Simulation summary

Calculations on a 3-layer WSe2 slab with the stacking sequence AbA-BaB-AbA (site order: bottom to top, uppercase = anion) with optB86b-vdW (remark: not checked against measurements; sensitive to the choice of valence shells) yield an interlayer binding energy per interface of 25.35 meV/Å^2.
Calculations on an antiparallel bilayer of CdI2-type ZnCl2 on PtS2 sliding from AbC AcB to AbC BaC stacking (stacking sequence read from the bottom up, capital letters denote anions, lattice-matched by strain) with DFT (LDA) (remark: not checked against measurements; the LDA lacks long-range dispersion) yield a binding energy between the layers in the AbC BaC stacking of 8.21 meV/Å^2.
Calculations on a 5-layer stack of BN in Ab Bc Cb Bc Ab stacking (site order: bottom to top, uppercase = anion) with optB86b-vdW (remark: not checked against measurements; this method probably binds layers somewhat too strongly) yield an interlayer binding energy per interface of 25.42 meV/Å^2.
Calculations on monolayer GaSe-type AlS on a polar monolayer of CuInP2S6 (√3×√3 on 1×1 cells, rotated by 30°, the polar layer strained to fit, the polar layer's dipole away from GaSe-type AlS, which lies on its side without the Cu) with optB86b-vdW (remark: not checked against measurements; this method probably binds layers somewhat too strongly) yield an interlayer adhesion energy of 19.57 meV/Å^2.
Calculations on WSSe (Se-W-S upward) sliding atop WSSe (S-W-Se upward) from AbA BcB to AbA CaC stacking (anion sites in capitals, lowest plane first, at a biaxial strain of +2%) with DFT (LDA) (remark: not checked against measurements; the LDA lacks long-range dispersion) yield an interlayer adhesion energy of 12.23 meV/Å^2.
With optB86b-vdW, we obtain for a bilayer of WSiGeN4 (N-Ge-N-W-N-Si-N from the bottom) on WSiGeN4 (N-Si-N-W-N-Ge-N from the bottom) sliding from AbBcBbA BcCaCcB to AbBcBbA CaAbAaC stacking (site order: bottom to top, uppercase = anion) (remark: not checked against measurements; this method probably binds layers somewhat too strongly) an interlayer adhesion energy of 26.11 meV/Å^2, an activation energy for interlayer sliding of 12.96 meV per unit cell and a sliding energy barrier per unit area of 1.711 meV/Å^2.
With optB86b-vdW, we obtain for a stack of 5 MoS2 monolayers in AbA CaC AbA BaB AcA order (site order: bottom to top, uppercase = anion) (remark: not checked against measurements; this method probably binds layers somewhat too strongly) an interlayer binding energy per interface of 25.25 meV/Å^2.
With optB86b-vdW, we obtain for a bilayer of BiTeCl (Cl-Bi-Te from the bottom) on BiTeCl (Te-Bi-Cl from the bottom) sliding from AbC AcB to AbC BaC stacking (sites lettered from the bottom, anions in capitals) (remark: not checked against measurements; sensitive to the choice of valence shells) an interlayer adhesion energy of 15.46 meV/Å^2, an activation energy for interlayer sliding of 25.04 meV per unit cell, a sliding energy barrier per unit area of 1.612 meV/Å^2 and a peak interlayer shear stress τ_max of 338 MPa.
With DFT (LDA), we obtain for an antiparallel bilayer of CdI2-type ZnBr2 on ZrS2 sliding from AbC AcB to AbC BaC stacking (stacking sequence read from the bottom up, capital letters denote anions, lattice-matched by strain) (remark: not checked against measurements; the LDA lacks long-range dispersion) a binding energy between the layers in the AbC AcB stacking of 9.78 meV/Å^2.
Calculations on a bilayer of HfSSe (S-Hf-Se from the bottom) sliding from AbC AcB to AbC BaC stacking (sites lettered from the bottom, anions in capitals) with DFT (LDA) (remark: not checked against measurements; the LDA lacks long-range dispersion) yield a binding energy between the layers in the AbC BaC stacking of 11.15 meV/Å^2.